With HISS, we obtain for an O vacancy with added H and F near the interface of amorphous Al2O3 on amorphous InGaZnO4 (z = 0.2 Å into amorphous InGaZnO4, with z = 0 at interface 1) (remark: one site in one model; a lower structure may be missing; not checked against measurements) a binding energy (positive if bound) relative to a free H atom and a free F atom (charge +2 before and after) of 8.01 eV, a binding energy (positive if bound) relative to a free H atom and a free F atom (Fermi level at the VBM of amorphous InGaZnO4) of 8.01 eV and a binding energy (positive if bound) relative to a free H atom and a free F atom (Fermi level at mid-gap of amorphous InGaZnO4) of 8.01 eV.

With HISS, we obtain for an O vacancy with added H and F near the a-SiO2/a-InGaZnO4 interface (model 2) (z = 6.6 Å into amorphous InGaZnO4, with z = 0 at interface 1) (remark: one site in one model; not checked against measurements) a binding energy (positive if bound) relative to a free H atom and a free F atom (charge 0 before and after) of 7.72 eV and a binding energy (positive if bound) relative to a free H atom and a free F atom (Fermi level at the CBM of amorphous InGaZnO4) of 7.72 eV.

With HISS, we obtain for an O vacancy with added H and F near the interface of amorphous Al2O3 on bixbyite In2O3(001) (z = 0.1 Å into amorphous Al2O3, with z = 0 at interface 1) (remark: one site in one model; includes a wider rearrangement of the stack; not checked against measurements) a binding energy (positive if bound) relative to a free H atom and a free F atom (Fermi level at the CBM of bixbyite In2O3) of 7.83 eV.